Within one-shot HSE06 on r2SCAN+rVV10 orbitals and geometries, an unsupported 6-cation-layer (001) slab cleaved from ferroelectric o-Hf$_{0.5}$Zr$_{0.5}$O$_{2}$ (Pca21) (polar axis c, Hf and Zr in alternate planes, 1×2 cell, with 2 × (OH⁻ added on the positive face and H⁺ added on the negative face), doped with 1 N for O and 1 F for O per 53 Å² cell, dopants in the outermost cation layer at the polarization's negative face) (remark: not checked against measurements) is found to have an E$_{sol}$(N), HF and NH$_{3}$ consumed, H$_{2}$O released of 0.056 eV per N.
a free-standing (0001) film of hexagonal La$_{2}$O$_{3}$, space group P-3m1, 6 cation layers thick (indexed on a 3.9 × 3.9 × 6.1 Å cell, 2×2 cell, bare, doped with 2 N for O and 1 O vacancy per 53 Å² cell, dopants in the outermost cation layer) was studied in PBEsol on r2SCAN+rVV10 geometries (remark: not checked against measurements), where its reaction energy for N doping by NH$_{3}$ with H$_{2}$O given off equals 3.368 eV per N and its doping-induced change in the vacuum level difference (dopant-side surface minus opposite surface) equals -0.25 eV.
Within one-shot HSE06 on r2SCAN+rVV10 orbitals and geometries, an antipolar Pbca HfO$_{2}$ (001) slab in vacuum (6 cation layers) (indexed on a 10.0 × 5.2 × 5.0 Å cell, bare, doped with 2 N for O and 1 O vacancy per 52 Å² cell, dopants in the second cation layer) (remark: not checked against measurements; includes a move of the O vacancy to the surface) is found to have a reaction energy for N doping by NH$_{3}$ with H$_{2}$O given off of 2.335 eV per N.